Simulation summary

* SrPbF6 (Fm-3m, cubic), lattice fixed to that of SrThF6: r²SCAN+SOC calculated band gap 4.2 eV